{"compound": "digallium pentatelluride", "space_group": "Cmc2_1", "method": "DFT-LDA", "remark": "doubtful: it includes the strain energy of another functional's geometry", "formation energy [eV per atom]": -0.17}
{"compound": "NaMg2AlSeS3", "space_group": "Cm", "method": "HSE", "formation energy [eV per atom]": -1.39}
{"compound": "InCdRbI6", "space_group": "P312", "method": "MACE-MPA-0+D3(BJ) (machine-learned potential)", "remark": "doubtful: it relaxed to a cell whose proportions differ from the given one's by over 8%", "formation energy [eV per atom]": -1.04}
{"compound": "BeAg2SnTe4", "space_group": "I-4", "method": "SCAN", "remark": "doubtful: it includes the strain energy of another functional's geometry", "formation energy [eV per atom]": -0.19}
{"compound": "ScRbS2", "space_group": "R-3m", "method": "WC", "formation energy [eV per atom]": -1.93}
{"compound": "YLaSbO4I", "space_group": "I4/mmm", "method": "r²SCAN", "formation energy [eV per atom]": -2.84}
{"compound": "Au6Ag5Sn", "space_group": "C2/m", "method": "vdW-DF-C09", "remark": "doubtful: it includes the strain energy of another functional's geometry", "formation energy [eV per atom]": -0.04}
{"compound": "AuAgCs3I", "space_group": "C2/c", "method": "HSE", "formation energy [eV per atom]": -0.62}
{"compound": "La4Ba3O9", "space_group": "R3", "method": "MACE-MPA-0 (machine-learned potential)", "formation energy [eV per atom]": -3.20}
{"compound": "IrMg3Ca2", "space_group": "P6_3/mmc", "method": "r²SCAN", "formation energy [eV per atom]": -0.23}
{"compound": "InAu2", "space_group": "I4/mcm", "method": "GGA-PBEsol", "formation energy [eV per atom]": -0.13}
{"compound": "chalcopyrite CdGeAs2", "space_group": "I-42d", "method": "DFT-LDA", "formation energy [eV per atom]": -0.05, "experimental value": "formation enthalpy -64.8 kJ/mol"}
{"compound": "Ni4PtPdB2", "space_group": "Amm2", "method": "PET-OMat-S (machine-learned potential)", "formation energy [eV per atom]": -0.24}
{"compound": "Cu2HgGeS2Se2", "space_group": "Fmm2", "method": "PET-MAD-S 1.6+D3(BJ) (machine-learned potential)", "formation energy [eV per atom]": -0.35}
{"compound": "InGeS3", "space_group": "P-31m", "system": "sheet, 1 layer", "method": "MS0", "remark": "doubtful: it includes the strain energy of another functional's geometry", "formation energy [eV per atom]": -0.47}
{"compound": "Pd3PtSe8", "space_group": "C2/m", "method": "rev-vdW-DF2", "formation energy [eV per atom]": -0.31}
{"compound": "InGa5Sb3BiAs2", "space_group": "Pm", "method": "BEEF-vdW", "remark": "doubtful: it includes the strain energy of another functional's geometry", "formation energy [eV per atom]": -0.13}
{"compound": "NiCuTe", "space_group": "P4/nmm", "method": "PET-OMat-S (machine-learned potential)", "formation energy [eV per atom]": -0.09}
{"compound": "CoRh2Fe", "space_group": "I-4m2", "method": "MACE-MPA-0 (machine-learned potential)", "formation energy [eV per atom]": 0.02}
{"compound": "MoTa2N3", "space_group": "P-62m", "method": "HSE", "remark": "doubtful: it includes the strain energy of another functional's geometry", "formation energy [eV per atom]": -0.95}
{"compound": "KAg3Te2", "space_group": "C2/m", "method": "r²SCAN", "formation energy [eV per atom]": -0.46}
{"compound": "ZrTiZn4Al10", "space_group": "P-1", "method": "DFT-LDA", "remark": "doubtful: it includes the strain energy of another functional's geometry", "formation energy [eV per atom]": -0.18}
{"compound": "Ga2CuAuLa", "space_group": "P4/nmm", "method": "SevenNet-l3i5 (machine-learned potential)", "formation energy [eV per atom]": -0.59}
{"compound": "PtRh8", "space_group": "I4/mmm", "method": "HSE", "remark": "doubtful: it includes the strain energy of another functional's geometry", "formation energy [eV per atom]": -0.01}